First-principles data

When a Ta atom occupying a W lattice site (site 1 of 2) in hexagonal ordered W₀.₈Mo₀.₂C (P6̄m2, #187) (1 in 16) is calculated with r2SCAN meta-GGA, the N(E) within ~0.4 eV of E_F is 0.191 states/eV per atom.
We ran DFT (PBEsol) on a neutral vacancy on the Pd sublattice (site 3 of 4) in tetragonal Cr1 Cu2 Pd9 (P4/mmm, #123) (48-atom cell, from the pure elements) (remark: not the ground state) and found that its energy of formation is 1.47 eV.
When a sheet of Pd2Te2SeS (P3m1) (3 layers) is calculated with rev-vdW-DF2 (remark: doubtful), the workfunction is 6.11 eV.
When Mg4Sc4Sn4PN11 (P1) (middle pair) is calculated with DFT (PBEsol) (remark: doubtful: the cells may differ in a second way, such as a distortion that only some of them made, so their differences needn't come from the stated change), the calculated largest eigenvalue gap in the neighborhood of the Fermi level is 1.789 eV and the calculated gap between the highest occupied and lowest unoccupied levels is 1.789 eV.
We ran HSE06 hybrid DFT on a Ge atom occupying an As lattice site in tetragonal As1 Cu5 Sn1 (P4/mmm, #123) (1 in 4) and found that its N(E) within ~0.4 eV of E_F is 0.228 states/eV per atom.
We ran MN15-L on a Sn atom occupying a Si lattice site (site 2 of 2) in trigonal C4 Si2 Ti1 W1 (P3m1, #156) (25% Sn) and found that its N(E) within ~0.4 eV of E_F is 0.264 states/eV per atom.
We ran r2SCAN meta-GGA on a Cu atom occupying a Ni lattice site (site 2 of 4) in tetragonal Ni7 Pd1 (P4/mmm, #123) (7.14% Cu) and found that its N(E) within ~0.4 eV of E_F is 1.158 states/eV per atom, its spin polarization around the Fermi energy is -71.93 %, its total spin moment m_s of the cell is 9.776 Bohr magnetons and its largest atomic spin magnetic moment is 0.828 Bohr magnetons.
When Al substituting for Cd (next to 4 Se) in Cd3Se2Te (P31m) (1 in 18) is calculated with r2SCAN meta-GGA, the length of lattice vector a is 7.693 Å, the cell length c is 7.223 Å, the mean dopant–neighbour distance over the 4 closest atoms is 2.456 Å and the per-atom volume change ΔV/V_0 is -0.315 %.